| Compound | Symmetry | Case | Method | Remark | Result |
|---|---|---|---|---|---|
| Ag3SbF12 | P-1 | neutral F vacancy (site 6 of 6), 32-atom cell, from the pure elements | BEEF-vdW | doubtful: it includes the strain energy of another functional's geometry | ΔE_f 2.9 eV |
| AgCo | P-3m1, trigonal | - | LDA | - | density of states within about 0.4 eV of the Fermi energy 0.868 states/eV per atom; spin polarization near E_F -55.35 %; highest spin moment of any atom 1.667 Bohr magnetons |
| Ru2Ti3Hf5 | P1, triclinic | - | PBEsol | - | formation energy from the elements -0.3 eV atom⁻¹ |
| Pt14VTa | P4/mmm, tetragonal | neutral Pt vacancy (site 1 of 5), 32-atom simulation cell, with respect to the elemental phases | PBEsol | - | ΔE_f 1.1 eV |
| CrTi3C4 | R-3m, rhombohedral | neutral Ti vacancy (site 2 of 2), 32 atoms per supercell | r2SCAN | - | mean radial displacement of the defect's first coordination shell (positive outward) 0.066 Å; displacement d_max of the most displaced host atom 0.068 Å |
| inverse Heusler CoMn2Sb | - | neutral Sb vacancy, 32-atom simulation cell, with respect to the elemental phases | optPBE-vdW | doubtful: it includes the strain energy of another functional's geometry | ΔE_f 1.8 eV |
| Al2Ga2PAs3 | Amm2, orthorhombic | neutral As vacancy (site 1 of 2), 32 atoms per supercell | LDA | doubtful | cell spin magnetic moment 0.317 Bohr magnetons; highest spin moment of any atom 0.032 Bohr magnetons |
| NaK4At5 | R-3m, rhombohedral | neutral At vacancy (site 2 of 3), 30 atoms per supercell | HSE06 | - | calculated widest DOS gap near the Fermi level E_F 2.953 eV; calculated gap between the highest occupied and lowest unoccupied levels 0.000 eV |